{"formula": "wurtzite ZnO", "case": "sulfur substituting for oxygen (S_O), charge +1, spin 1/2, about C1 symmetry, nucleus: S with 4 Zn at 2.26 to 2.28 Å, part of the defect and with the most spin", "xc": "PBEsol on HSE06 geometries", "remark": "this charge is never the stable one; not fully relaxed; probably depends on the cell's size; sensitive to the k-mesh; the isotropic part lacks core polarization", "A_iso(³³S) [MHz]": 2.88, "³³S anisotropic hf interaction constant b (A_parallel = a_iso + 2b) [MHz]": 8.80}
{"formula": "quartz (SiO2)", "sg": "P3221", "case": "sulfur substituting for oxygen complexed with tin substituting for silicon (S_O–Sn_Si), charge +3, spin 1/2, about C1 symmetry, nucleus: S with 2 O at 1.55 Å, part of the defect and with the most spin", "xc": "r2SCAN on HSE06 geometries", "remark": "the isotropic part lacks core polarization", "A_iso(³³S) [MHz]": 83.5, "³³S anisotropic hf interaction constant b (A_parallel = a_iso + 2b) [MHz]": 80.5}
{"formula": "HfZrO4", "sg": "Pc", "case": "S on O's site, polar orthorhombic phase, Hf and Zr in alternate (001) planes, charge +3, spin 1/2, on the O site with 2 Hf and 1 Zr at a mean 2.11 Å, about C1 symmetry, nucleus: S with 1 O at 1.64 Å, 1 Zr at 2.46 Å and 3 Hf at 2.51 to 3.03 Å, part of the defect and with the most spin", "xc": "PBEsol on HSE06 geometries", "remark": "this charge is never the stable one; the isotropic part lacks core polarization", "A_iso(³³S) [MHz]": 99.7, "³³S anisotropic hf interaction constant b (A_parallel = a_iso + 2b) [MHz]": 43.3}